Calculated properties

According to HSE06 ΔSCF on r2SCAN+rVV10 geometries, a surface Hf atom (bonded to 7 O; 1.8 Å below the adsorbate-free surface's top heavy atom) beside reacted acetic acid (split into C2H3O2 (on Hf) and H (on O)) on hydroxylated monoclinic HfO2(-111), with 2.3 terminal OH and 2.3 bridging OH per nm² (coverage 0.76 per nm²) (remark: its lab check passed, but had no case like this; its calibration, in a metal, may not carry over; other products may be lower; less sure for a transition metal in a compound) has a binding energy E_b of the hafnium 4f7/2 level with respect to the vacuum level of the surface without adsorbates (calibrated to one measured line) of 21.50 eV.